DFT results

We ran r2SCAN+rVV10 on monoclinic Cs4HBrCl2 (space group P2/m, No. 10) and found that its n(Cs 5p) per atom summed over filled states is 6.0, its centre of gravity of the occupied Cs 5p states with respect to the top of the valence band is -8.10 eV, its n(H 1s) per atom summed over filled states is 1.6, its centre of gravity of the occupied H 1s states with respect to the top of the valence band is -0.09 eV, its n(Br 4p) per atom summed over filled states is 5.8 and its centre of gravity of the occupied Br 4p states with respect to the top of the valence band is -2.25 eV. We ran r2SCAN+U on triclinic Na2CaMnAl2(PO4)2(OH)2F4 (space group P-1, No. 2) and found that its n(P 3p) per atom summed over filled states is 1.1, its centre of gravity of the occupied P 3p states with respect to the top of the valence band is -5.98 eV, its n(O 2p) per atom summed over filled states is 5.1, its centre of gravity of the occupied O 2p states with respect to the top of the valence band is -3.74 eV, its n(F 2p) per atom summed over filled states is 5.7 and its centre of gravity of the occupied F 2p states with respect to the top of the valence band is -4.73 eV. We ran DFT (r2SCAN) on ZrCrGe (space group Pnma) and found that its n(Zr 4d) per atom summed over filled states is 3.1, its barycentre of the filled part of the Zr 4d band referenced to the Fermi energy is -1.99 eV, its n(Cr 3d) per atom summed over filled states is 5.0, its barycentre of the filled part of the Cr 3d band referenced to the Fermi energy is -1.93 eV, its n(Ge 4s) per atom summed over filled states is 1.3 and its barycentre of the filled part of the Ge 4s band referenced to the Fermi energy is -9.21 eV. When tetragonal MnNi6As (space group P4/mmm, No. 123) is calculated with DFT (r2SCAN), the n(Mn 3d) per atom summed over filled states is 5.7, the barycentre of the filled part of the Mn 3d band referenced to the Fermi energy is -2.80 eV, the n(Ni 3d) per atom summed over filled states is 8.8, the barycentre of the filled part of the Ni 3d band referenced to the Fermi energy is -2.26 eV, the n(As 4s) per atom summed over filled states is 1.7 and the barycentre of the filled part of the As 4s band referenced to the Fermi energy is -12.60 eV. When tetragonal CaBe2Ge2 (space group P4/nmm, No. 129) is calculated with DFT (r2SCAN), the n(Ge 4s) per atom summed over filled states is 1.2, the barycentre of the filled part of the Ge 4s band referenced to the Fermi energy is -8.95 eV, the n(Ge 4p) per atom summed over filled states is 3.0 and the barycentre of the filled part of the Ge 4p band referenced to the Fermi energy is -3.42 eV. We ran DFT (r2SCAN) on La2Au3In5 (space group Cmc21) and found that its n(La 5d) per atom summed over filled states is 2.2, its barycentre of the filled part of the La 5d band referenced to the Fermi energy is -2.54 eV, its n(La 4f) per atom summed over filled states is 0.2, its barycentre of the filled part of the La 4f band referenced to the Fermi energy is -1.71 eV, its n(Au 5d) per atom summed over filled states is 9.5 and its barycentre of the filled part of the Au 5d band referenced to the Fermi energy is -5.09 eV. We ran DFT (r2SCAN) on TbPdGe2 (space group Immm) and found that its n(Tb 5d) per atom summed over filled states is 2.1, its barycentre of the filled part of the Tb 5d band referenced to the Fermi energy is -2.83 eV, its n(Pd 4d) per atom summed over filled states is 9.2, its barycentre of the filled part of the Pd 4d band referenced to the Fermi energy is -4.16 eV, its n(Ge 4s) per atom summed over filled states is 1.4 and its barycentre of the filled part of the Ge 4s band referenced to the Fermi energy is -8.97 eV. When BaSr2CoO5 (space group I4/mcm) is calculated with r2SCAN+U, the n(Ba 5p) per atom summed over filled states is 5.9, the centre of gravity of the occupied Ba 5p states with respect to the top of the valence band is -11.34 eV, the n(Co 3d) per atom summed over filled states is 6.7, the centre of gravity of the occupied Co 3d states with respect to the top of the valence band is -5.84 eV, the n(O 2p) per atom summed over filled states is 5.2 and the centre of gravity of the occupied O 2p states with respect to the top of the valence band is -2.43 eV. We ran DFT (r2SCAN) on orthorhombic Y2Au2Sn3 (space group Cmcm, No. 63) and found that its n(Y 4d) per atom summed over filled states is 2.2, its barycentre of the filled part of the Y 4d band referenced to the Fermi energy is -2.46 eV, its n(Au 5d) per atom summed over filled states is 9.6, its barycentre of the filled part of the Au 5d band referenced to the Fermi energy is -5.02 eV, its n(Sn 5s) per atom summed over filled states is 1.5 and its barycentre of the filled part of the Sn 5s band referenced to the Fermi energy is -7.38 eV. We ran DFT (r2SCAN) on Y4Ga12Al (space group Im-3m) and found that its n(Y 4d) per atom summed over filled states is 2.2, its barycentre of the filled part of the Y 4d band referenced to the Fermi energy is -2.73 eV, its n(Ga 4s) per atom summed over filled states is 1.1, its barycentre of the filled part of the Ga 4s band referenced to the Fermi energy is -6.35 eV, its n(Ga 4p) per atom summed over filled states is 2.0 and its barycentre of the filled part of the Ga 4p band referenced to the Fermi energy is -3.55 eV. We ran DFT (r2SCAN) on VRuAs (space group F-43m) and found that its n(V 3d) per atom summed over filled states is 3.8, its centre of gravity of the occupied V 3d states with respect to the top of the valence band is -1.65 eV, its n(Ru 4d) per atom summed over filled states is 7.4, its centre of gravity of the occupied Ru 4d states with respect to the top of the valence band is -2.74 eV, its n(As 4s) per atom summed over filled states is 1.6 and its centre of gravity of the occupied As 4s states with respect to the top of the valence band is -11.77 eV. We ran DFT (r2SCAN) on trigonal Cs3RbCd2H8 (space group P-3m1, No. 164) and found that its n(H 1s) per atom summed over filled states is 1.6 and its centre of gravity of the occupied H 1s states with respect to the top of the valence band is -1.08 eV. When hexagonal Sc3Hf3FeBi2 (space group P-62m, No. 189) is calculated with DFT (r2SCAN), the n(Bi 6s) per atom summed over filled states is 1.6, the barycentre of the filled part of the Bi 6s band referenced to the Fermi energy is -11.62 eV, the n(Bi 6p) per atom summed over filled states is 3.9 and the barycentre of the filled part of the Bi 6p band referenced to the Fermi energy is -3.24 eV. When orthorhombic BiCm3O7 (space group Cmcm, No. 63) is calculated with DFT (r2SCAN), the n(Bi 6s) per atom summed over filled states is 1.0, the centre of gravity of the occupied Bi 6s states with respect to the top of the valence band is -9.85 eV, the n(Bi 6p) per atom summed over filled states is 1.1, the centre of gravity of the occupied Bi 6p states with respect to the top of the valence band is -5.23 eV, the Cm 6d PDOS per atom integrated over occupied states is 1.1 and the occupied Cm 6d band center relative to the VBM is -3.37 eV. We ran DFT (r2SCAN) on orthorhombic Pd4Te (space group Fdd2, No. 43) and found that its n(Pd 4d) per atom summed over filled states is 9.3, its barycentre of the filled part of the Pd 4d band referenced to the Fermi energy is -2.56 eV, its n(Te 5s) per atom summed over filled states is 1.7, its barycentre of the filled part of the Te 5s band referenced to the Fermi energy is -12.51 eV, its n(Te 5p) per atom summed over filled states is 3.8 and its barycentre of the filled part of the Te 5p band referenced to the Fermi energy is -5.21 eV. We ran DFT (r2SCAN) on Ag3AlSn (space group P21/m) and found that its n(Ag 4d) per atom summed over filled states is 9.8, its barycentre of the filled part of the Ag 4d band referenced to the Fermi energy is -5.34 eV, its n(Al 3p) per atom summed over filled states is 2.3, its barycentre of the filled part of the Al 3p band referenced to the Fermi energy is -3.99 eV, its n(Sn 5s) per atom summed over filled states is 1.6 and its barycentre of the filled part of the Sn 5s band referenced to the Fermi energy is -7.34 eV. When rhombohedral CrGeOS (space group R3m, No. 160) is calculated with r2SCAN+rVV10, the n(Cr 3d) per atom summed over filled states is 4.5, the barycentre of the filled part of the Cr 3d band referenced to the Fermi energy is -2.37 eV, the n(Ge 4s) per atom summed over filled states is 1.6, the barycentre of the filled part of the Ge 4s band referenced to the Fermi energy is -7.10 eV, the n(Ge 4p) per atom summed over filled states is 1.9 and the barycentre of the filled part of the Ge 4p band referenced to the Fermi energy is -3.75 eV. When tetragonal TiCo2Ga5 (space group I4/mmm, No. 139) is calculated with DFT (r2SCAN), the n(Ti 3d) per atom summed over filled states is 3.1, the barycentre of the filled part of the Ti 3d band referenced to the Fermi energy is -1.82 eV, the n(Co 3d) per atom summed over filled states is 8.0, the barycentre of the filled part of the Co 3d band referenced to the Fermi energy is -1.68 eV, the n(Ga 4s) per atom summed over filled states is 1.0 and the barycentre of the filled part of the Ga 4s band referenced to the Fermi energy is -7.09 eV. When tetragonal Ti4Ir5Ga (space group P4/mmm, No. 123) is calculated with DFT (r2SCAN), the n(Ga 4p) per atom summed over filled states is 2.3 and the barycentre of the filled part of the Ga 4p band referenced to the Fermi energy is -5.07 eV. When TaFeIrAl (space group F-43m) is calculated with DFT (r2SCAN), the n(Ta 5d) per atom summed over filled states is 3.9, the barycentre of the filled part of the Ta 5d band referenced to the Fermi energy is -3.55 eV, the n(Fe 3d) per atom summed over filled states is 6.9, the barycentre of the filled part of the Fe 3d band referenced to the Fermi energy is -1.90 eV, the n(Ir 5d) per atom summed over filled states is 8.0 and the barycentre of the filled part of the Ir 5d band referenced to the Fermi energy is -4.05 eV. When orthorhombic La3Mg2Au2Si4 (space group Immm, No. 71) is calculated with DFT (r2SCAN), the n(La 5d) per atom summed over filled states is 2.2, the barycentre of the filled part of the La 5d band referenced to the Fermi energy is -2.52 eV, the n(La 4f) per atom summed over filled states is 0.2, the barycentre of the filled part of the La 4f band referenced to the Fermi energy is -2.03 eV, the n(Au 5d) per atom summed over filled states is 9.5 and the barycentre of the filled part of the Au 5d band referenced to the Fermi energy is -5.56 eV. We ran r2SCAN+U on BaLa2Co3O9 (space group P-1) and found that its n(Ba 5p) per atom summed over filled states is 5.9, its centre of gravity of the occupied Ba 5p states with respect to the top of the valence band is -10.36 eV, its n(La 5d) per atom summed over filled states is 1.1, its centre of gravity of the occupied La 5d states with respect to the top of the valence band is -2.88 eV, its n(La 4f) per atom summed over filled states is 0.2 and its centre of gravity of the occupied La 4f states with respect to the top of the valence band is -1.99 eV. We ran r2SCAN+rVV10 on monoclinic SnSbTe4 (space group C2/m, No. 12) and found that its n(Te 5s) per atom summed over filled states is 1.9, its barycentre of the filled part of the Te 5s band referenced to the Fermi energy is -11.14 eV, its n(Te 5p) per atom summed over filled states is 4.2 and its barycentre of the filled part of the Te 5p band referenced to the Fermi energy is -2.70 eV. We ran DFT (r2SCAN) on MgGeP (space group P-3m1) and found that its n(Ge 4s) per atom summed over filled states is 1.4, its barycentre of the filled part of the Ge 4s band referenced to the Fermi energy is -9.26 eV, its n(Ge 4p) per atom summed over filled states is 2.5, its n(P 3p) per atom summed over filled states is 4.6 and its barycentre of the filled part of the P 3p band referenced to the Fermi energy is -2.71 eV.